An O atom (neighbours Ga at 1.94 Å (which has 5 O), Zn at 2.00 Å (5 O), In at 2.10 Å (5 O)) in amorphous In-Ga-Zn oxide (In:Ga:Zn = 2:1:1) (defect-free, quenched sample 1) was studied in HSE06 ΔSCF on r2SCAN geometries (remark: not checked against measurements; a learned potential made the glass), where its ΔBE(O 1s) relative to the O mean in the defect-free film equals 0.21 eV.
An O atom (bonded to 3 Hf at 1.99 to 2.14 Å; 5.3 Å into the amorphous HfO2 from the interface) in a stack of amorphous HfO2 on amorphous In2O3 was studied in PBEsol ΔSCF on HSE06 geometries (remark: atoms' shifts narrowly missed their lab check; one small model of the interface; includes this model's interface dipole), where its oxygen 1s binding energy minus its average over the interior of the amorphous In2O3 layer equals 0.48 eV, its initial-state O 1s core-level shift with respect to the average line position inside the a-In2O3 equals -0.03 eV and its final-state screening component of the O 1s XPS shift from the mean line in the bulk-like region of the amorphous In2O3 equals 0.51 eV.
Within PBEsol ΔSCF on r2SCAN geometries, a defect pair of H in an interstitial position and a Ti vacancy in rutile TiO2 (charge -3, atom: O with 1 H at 0.98 Å and 2 Ti at 1.97 to 2.01 Å, 1.0 Å from the defect) (remark: such values missed their lab check) is found to have an O 1s core-level shift relative to the perfect crystal of 0.99 eV.
Within r2SCAN ΔSCF on HSE06 geometries, an O atom (bonded to 2 Si at 1.70 to 1.74 Å and 1 Hf at 2.27 Å; 3.7 Å from the defect's centre; 0.1 Å into the amorphous HfO2 from the interface) at an O vacancy (charge +2; 3.1 Å into the amorphous SiO2 from the interface) in a stack of HfO2 on SiO2 (both amorphous) (remark: atoms' shifts narrowly missed their lab check; one small model of the interface; includes a wider rearrangement of the stack) is found to have an oxygen 1s binding energy minus its average over the interior of the amorphous HfO2 lacking the defect of 2.65 eV.
An O atom (bonded to 1 H at 0.96 Å, 1 Ga at 1.95 Å and 1 Zn at 2.06 Å; bonded to the added H; 1.6 Å into the amorphous InGa3Zn2O8 from the interface) at an O vacancy with added 2 H (charge +2; 0.9 Å into the amorphous InGa3Zn2O8 from the interface) in a stack of Al2O3 on InGa3Zn2O8 (both amorphous) was studied in r2SCAN ΔSCF on HSE06 geometries (remark: atoms' shifts narrowly missed their lab check; one small model of the interface; includes a wider rearrangement of the stack), where its oxygen 1s binding energy minus its average over the interior of the amorphous InGa3Zn2O8 lacking the defect equals 1.57 eV.
Within LAK ΔSCF on r2SCAN geometries, an O atom (neighbours Ga at 1.84 Å (which has 4 O), Ga at 1.87 Å (5 O), Zn at 1.92 Å (4 O)) in In-Ga-Zn oxide (amorphous, 1:3:6 metal atomic ratio) (non-defective cell, melt-quench realization 4) (remark: not checked against measurements; a learned potential made the glass) is found to have a ΔBE(O 1s) relative to the O mean in the defect-free film of 0.33 eV.
Within HSE06 ΔSCF, an O atom (bonded to 1 H at 0.97 Å, 1 Si at 1.65 Å and 1 In at 2.30 Å; bonded to the added H; 1.0 Å into the amorphous SiO2 from the interface) at interstitial H (charge +1; 1.8 Å into the amorphous SiO2 from the interface) in a stack of SiO2 on InGaZnO4 (both amorphous) (remark: atoms' shifts narrowly missed their lab check; one small model of the interface; includes a wider rearrangement of the stack; includes this model's interface dipole) is found to have an oxygen 1s binding energy minus its average over the interior of the amorphous InGaZnO4 lacking the defect of 2.39 eV.
Within r2SCAN ΔSCF, an O atom (neighbours Ga at 1.86 Å (which has 5 O), Ga at 1.88 Å (6 O), In at 2.07 Å (4 O); 3.52 Å from the defect) at an O vacancy (charge 0; the missing O was bonded to 1 In and 3 Ga; nearest metals In at 1.5 Å, Ga at 1.6 Å, Ga at 2.7 Å, Ga at 2.7 Å and Ga at 3.1 Å) in a-In-Ga-O (cation ratio In:Ga = 1:1) (remark: not checked against measurements; a learned potential made the glass; includes a lasting rearrangement of the glass) is found to have a ΔBE(O 1s) relative to the O mean in the defect-free film of -0.22 eV.